Computed values

[r2SCAN] YCl3, two-dimensional structure, biaxially strained in plane by +1.5%: calculated minimum vertical band gap = 5.687 eV
[B3LYP] Sc2Ge2Se5 [P-3m1, No. 164]: calculated minimum vertical band gap = 1.795 eV
[GW (G0W0 from PBE)] cubic SrF2 [Fm-3m], at 4 GPa: calculated minimum vertical band gap = 10.35 eV
[PBE] ZrSi2O6 [C222, No. 21]: calculated minimum vertical band gap = 5.374 eV